Simulation summary

Q: What does HSE06+D3 give for C2H5N3S3 (space group Cc)?
A: The calculated min. direct gap is 2.744 eV.

Q: What does DFT-r2SCAN give for TaRe2Ga (space group P4/mmm)?
A: The electronic density of states near the Fermi level (within about 0.2 eV) is 0.735 states/eV per atom and the average vF is 4.644 10⁵ m/s.